triclinic AgNiF6 (#2)
functional: r2SCAN+U
calculated minimum direct band gap: 0.56 eV

rhombohedral Cs2CuSbBr6 (#160)
functional: HSEsol
calculated minimum direct band gap: 2.90 eV
density ρ: 4.37 g cm⁻³
energy relative to competing phases: 25 meV/atom